First-principles data

We ran r2SCAN meta-GGA on 4H-SiC (space group P6₃mc) in which As replaces 6.25% of the C atoms (3.0×10²¹ cm⁻³) (periodic array of neutral dopants, site beside 4 Si (hexagonal), at the undoped r2SCAN lattice, site symmetry 3m) (remark: not checked against measurements; another form is close in energy, and other methods may prefer it) and found that its mean nearest-neighbour distance of arsenic is 2.193 angstrom, its shortest bond length around As is 2.191 angstrom, its max. As NN distance is 2.200 angstrom, its distance of As from the ideal lattice position is 0.06 angstrom, its average nearest-neighbor distance of the replaced atom in the undoped crystal is 1.886 angstrom and its average linear lattice expansion if the cell were free to relax is 1.587 %.
When Si₃Ge:As (P-4m2, [As] = 2.5×10²⁰ cm⁻³, 0.694% of Si sites) (ordered alloy, periodic array of neutral dopants, site beside 2 Si and 2 Ge, at the undoped r2SCAN lattice, site symmetry mm2) is calculated with r2SCAN meta-GGA (remark: not checked against measurements; another form is close in energy, and other methods may prefer it), the mean nearest-neighbour distance of arsenic is 2.457 angstrom, the shortest bond length around As is 2.427 angstrom, the max. As NN distance is 2.486 angstrom, the distance of As from the ideal lattice position is 0.00 angstrom and the average nearest-neighbor distance of the replaced atom in the undoped crystal is 2.379 angstrom.
When F-43m 3C-SiC with As impurities filling 3.7% of the Si sites (N_As = 1.8×10²¹ cm⁻³) (neutral impurities periodically arranged on sites of -43m symmetry, cell dimensions from r2SCAN for the undoped crystal) is calculated with r2SCAN meta-GGA (remark: not checked against measurements), the mean nearest-neighbour distance of arsenic is 1.929 angstrom, the distance of As from the ideal lattice position is 0.00 angstrom and the average nearest-neighbor distance of the replaced atom in the undoped crystal is 1.887 angstrom.
We ran r2SCAN meta-GGA on 3C-SiC:As (F-43m, 1.56% of Si sites, [As] = 7.6×10²⁰ cm⁻³) (neutral impurities periodically arranged on sites of -43m symmetry, cell dimensions from r2SCAN for the undoped crystal) (remark: not checked against measurements) and found that its mean nearest-neighbour distance of arsenic is 1.930 angstrom, its distance of As from the ideal lattice position is 0.00 angstrom and its average nearest-neighbor distance of the replaced atom in the undoped crystal is 1.887 angstrom.
We ran r2SCAN+rVV10 on As-doped 2H-MoTe₂ (P63/mmc) with 2.08% of Te sites substituted (5.4×10²⁰ cm⁻³) (bulk layered crystal, periodic array of neutral dopants, at the undoped r2SCAN+rVV10 lattice, site symmetry 3m) (remark: not checked against measurements) and found that its mean nearest-neighbour distance of arsenic is 2.536 angstrom, its distance of As from the ideal lattice position is 0.20 angstrom and its average nearest-neighbor distance of the replaced atom in the undoped crystal is 2.722 angstrom.